{"compound": "Sc5Ag4In", "space_group": "P4/mmm", "system": "(110) surface, 4.8 Å film", "method": "r²SCAN+SOC", "N(E) within ~0.2 eV of EF [states/eV per atom]": 1.069}